Computed values

Calculations on ThSiH (Cmcm) with r²SCAN yield a mean Bader basin volume V_Bader of Th of 21.8 Å³, a mean Bader basin volume V_Bader of Si of 21.3 Å³ and a mean Bader basin volume V_Bader of H of 7.1 Å³.
Calculations on C18H17N3OS (P-1) with r2SCAN+rVV10 yield a mean Bader basin volume V_Bader of C of 9.8 Å³, a mean Bader basin volume V_Bader of H of 6.5 Å³, a mean Bader basin volume V_Bader of O of 17.6 Å³, a mean Bader basin volume V_Bader of N of 14.2 Å³ and a mean Bader basin volume V_Bader of S of 21.3 Å³.
Calculations on Zn8AuNi2 (#12) with r²SCAN yield a mean Bader basin volume V_Bader of Ni of 12.8 Å³, a mean Bader basin volume V_Bader of Au of 20.8 Å³ and a mean Bader basin volume V_Bader of Zn of 12.6 Å³.
Calculations on SrGeWO6 (#149) with r²SCAN yield a mean Bader basin volume V_Bader of Sr of 17.6 Å³, a mean Bader basin volume V_Bader of Ge of 6.1 Å³, a mean Bader basin volume V_Bader of W of 8.7 Å³ and a mean Bader basin volume V_Bader of O of 14.7 Å³.